First-principles data

With r²SCAN, we obtain for orthorhombic In3Ag3Ca (Pmmn, no. 59) a colour parameter L* of 86, a CIELAB a* of 1, a CIE b* of 0.00 and a CIELAB chroma of 1.

With r²SCAN, we obtain for tetragonal Al6MoZr (P4/mmm, no. 123) a colour parameter L* of 76, a CIELAB a* of 4, a CIE b* of -5 and a CIELAB chroma of 6.

Calculations on hexagonal Zn6Hf2Mg (P6/mmm, no. 191) with r²SCAN yield a colour parameter L* of 80, a CIELAB a* of 0.00, a CIE b* of 3 and a CIELAB chroma of 3.

Calculations on La6Zn5Si (Cmmm) with r²SCAN yield a colour parameter L* of 82, a CIELAB a* of -1, a CIE b* of 3 and a CIELAB chroma of 4.

With r²SCAN, we obtain for orthorhombic Sn3Rh2Ba (Cmcm, no. 63) a colour parameter L* of 73, a CIELAB a* of 2, a CIE b* of -2 and a CIELAB chroma of 2.

Calculations on cubic ordered Ba0.5Sr0.5Al2 (F-43m, no. 216) with r²SCAN yield a colour parameter L* of 81, a CIELAB a* of 2, a CIE b* of 1 and a CIELAB chroma of 3.

Calculations on rhombohedral GaCuCo2Sc4 (R-3m, no. 166) with r²SCAN yield a colour parameter L* of 74, a CIELAB a* of 1, a CIE b* of 6 and a CIELAB chroma of 6.

With r2SCAN+rVV10, we obtain for tetragonal Bi4Pd3RhBa2 (P-4m2, no. 115) a colour parameter L* of 69, a CIELAB a* of 9, a CIE b* of 4 and a CIELAB chroma of 10.

With r²SCAN, we obtain for cubic AuAgY2 (Fm-3m, no. 225) a colour parameter L* of 69, a CIELAB a* of 4, a CIE b* of 19 and a CIELAB chroma of 20.

With r²SCAN, we obtain for tetragonal Ga4Yb (I4/mmm, no. 139) a colour parameter L* of 81, a CIELAB a* of -1, a CIE b* of -2 and a CIELAB chroma of 2.

Calculations on CaLaMg2Au4 (P4/mmm) with r²SCAN yield a colour parameter L* of 83, a CIELAB a* of 3, a CIE b* of 9 and a CIELAB chroma of 10.

Calculations on NbV5Ir2 (P-4m2) with r²SCAN yield a colour parameter L* of 85, a CIELAB a* of 0.00, a CIE b* of 3 and a CIELAB chroma of 3.

Calculations on monoclinic Bi2Ga4In5 (C2/m, no. 12) with r²SCAN yield a colour parameter L* of 89, a CIELAB a* of 0.00, a CIE b* of -1 and a CIELAB chroma of 1.

Calculations on tetragonal InAgPt2 (P4/mmm, no. 123) with r²SCAN yield a colour parameter L* of 80, a CIELAB a* of 1, a CIE b* of 4 and a CIELAB chroma of 4.

Calculations on Ca2PtCu (Amm2) with r²SCAN yield a colour parameter L* of 76, a CIELAB a* of -2, a CIE b* of 1 and a CIELAB chroma of 2.

Calculations on tetragonal InZr2Sc (I4/mmm, no. 139) with r²SCAN yield a colour parameter L* of 80, a CIELAB a* of 4, a CIE b* of 1 and a CIELAB chroma of 4.

Calculations on tetragonal Pd7ScSb2 (I4/mmm, no. 139) with r²SCAN yield a colour parameter L* of 82, a CIELAB a* of -2, a CIE b* of 3 and a CIELAB chroma of 3.

With r²SCAN, we obtain for hexagonal AlAg2La (P63/mmc, no. 194) a colour parameter L* of 79, a CIELAB a* of -1, a CIE b* of 3 and a CIELAB chroma of 3.

Calculations on monoclinic Al3Zn2Ag2 (P21/c, no. 14) with r²SCAN yield a colour parameter L* of 91, a CIELAB a* of 0.00, a CIE b* of 0.00 and a CIELAB chroma of 1.

With r²SCAN, we obtain for orthorhombic Au3Sb (Pmmn, no. 59) a colour parameter L* of 88, a CIELAB a* of 0.00, a CIE b* of 4 and a CIELAB chroma of 4.

Calculations on tetragonal ThCaH4 (P4/mmm, no. 123) with r²SCAN yield a colour parameter L* of 63, a CIELAB a* of -2, a CIE b* of 25 and a CIELAB chroma of 25.

With r²SCAN, we obtain for orthorhombic FeB (Cmcm, no. 63) a colour parameter L* of 74, a CIELAB a* of 2, a CIE b* of 1 and a CIELAB chroma of 2.

With r²SCAN, we obtain for tetragonal SnAl4Cu15 (P4/mmm, no. 123) a colour parameter L* of 80, a CIELAB a* of 10, a CIE b* of 3 and a CIELAB chroma of 10.

With r²SCAN, we obtain for trigonal Fe5Ge (P-3m1, no. 164) a colour parameter L* of 77, a CIELAB a* of 4, a CIE b* of 5 and a CIELAB chroma of 6.